At the DFT-LDA level, monoclinic F6K3Sc in #12 (remark: doubtful) shows a hole mass (harmonic mean over directions) of 7.090 m_e.

According to DFT-LDA, monoclinic Al2AsN in #8 (remark: doubtful) has a hole mass (harmonic mean over directions) of 0.598 m_e.

At the rVV10 level, a sheet of monoclinic Hf2Se8TiZr in #12 (2 layers) shows a hole mass (harmonic mean over directions) of 0.261 m_e.

At the DFT (PBEsol) level, rhombohedral CdO3Sn in #161 shows a hole mass (harmonic mean over directions) of 2.089 m_e, a shear modulus (Hill average) of 71.72 GPa, a Young's modulus (Hill average) of 187.6 GPa, an elastic constant C11 of 296.5 GPa, an elastic constant C12 of 144.0 GPa and an elastic constant C13 of 109.4 GPa.

At the PBEsol+D3(BJ) level, monoclinic Ga2N2OSZn2 in #6 (remark: doubtful: the gap is so narrow that the bands may be inverted) shows a hole mass (harmonic mean over directions) of 0.319 m_e.

At the rev-vdW-DF2 level, a sheet of rhombohedral H2HfSe in #166 (2 layers) shows a hole mass (harmonic mean over directions) of 0.418 m_e.

At the MS0 level, Sr2Ca3Bi2O2 in P-4m2 shows a hole mass (harmonic mean over directions) of 0.211 m_e and an energy of mixing from Sr5Bi2O2 and Ca5Bi2O2 in the P4/mmm structure of 9.850 meV/atom.

According to r2SCAN+D4, monoclinic CaRb2S3SeZn2 in #8 (remark: doubtful) has a hole mass (harmonic mean over directions) of 0.765 m_e.